DFT results

According to DFT (PBEsol), Al4W (I4/m) has a N(E) within ~0.2 eV of EF of 0.509 states/eV per atom.

At the MVS level, Sn3S (Pmm2) (remark: doubtful: the k-mesh, or the interpolation on it, may be too coarse) shows a N(E) within ~0.2 eV of EF of 0.302 states/eV per atom and a Fermi-surface average of vF of 8.090 10⁵ m/s.

According to TASK, Ni4CoY2Si3 (P-4m2) (at 4 GPa) has a N(E) within ~0.2 eV of EF of 0.546 states/eV per atom, a spin polarisation near the Fermi level of -18.31 % and a largest on-site spin moment of 1.985 μ_B.

According to SCAN+rVV10, Co2MgCaSi2 (P-3m1) (at 9 GPa) (remark: doubtful: the average over energy may be far from the value at the Fermi level itself, and can even change the other way) has a N(E) within ~0.2 eV of EF of 0.296 states/eV per atom and a spin polarisation near the Fermi level of 32.25 %.